Computed values

Q: What does r²SCAN give for Cl1 I1 Nb2 S2 in Imm2?
A: The E_above_hull is 33 meV per atom, the cohesive energy per atom is 4.79 eV atom⁻¹, the calculated density is 4.86 g/cm^3 and the ΔEf with SOC is -1.227 eV atom⁻¹.